Computed values

NbC (space group F-43m) by DFT (PBEsol) -> formation energy per atom 0.03 eV atom⁻¹ [observed: NbC (Fm-3m): formation enthalpy = -134.9 kJ/mol (298 K)]
Na2BrF (space group P4/mmm) by PET-MAD-S 1.6 (machine-learned potential) -> formation energy per atom -2.21 eV atom⁻¹
ordered LiTa0.5Nb0.5O3 (space group R3) by DFT (PBEsol) (remark: doubtful: it includes the strain energy of another functional's geometry) -> formation energy per atom -2.70 eV atom⁻¹
Co5Os (space group R32) by PET-OMat-S (machine-learned potential) -> formation energy per atom 0.08 eV atom⁻¹
ordered KAu4Sn1.5Ge0.5 (space group Fmm2) by DFT (PBE) -> formation energy per atom -0.22 eV atom⁻¹
GeSnSi2O8 (space group P2/m) by SevenNet-l3i5+D3(BJ) (machine-learned potential) -> formation energy per atom -2.15 eV atom⁻¹
BaSr3BiSb (space group Imm2) by SevenNet-0 (machine-learned potential) -> formation energy per atom -0.83 eV atom⁻¹
t-ZrO2 by DFT-LDA (remark: doubtful: it includes the strain energy of another functional's geometry) -> formation energy per atom -3.86 eV atom⁻¹ [observed: ZrO2 (monoclinic, P21/c): formation enthalpy = -1100 kJ/mol (298 K)]
Y3Ag2AuMg3 (space group Amm2) by r2SCAN meta-GGA -> formation energy per atom -0.24 eV atom⁻¹
SrZnAlSi2 (space group P3m1) by PBE+D4 -> formation energy per atom -0.16 eV atom⁻¹
Ca4Cl5F3 (space group P-43m) by r2SCAN meta-GGA (remark: doubtful: it includes the strain energy of another functional's geometry) -> formation energy per atom -3.08 eV atom⁻¹
3R-WS2 by optB88-vdW (remark: doubtful: it includes the strain energy of another functional's geometry) -> formation energy per atom -1.01 eV atom⁻¹ [observed: WS2 (P63/mmc): formation enthalpy = -62 kcal/mol (298 K)]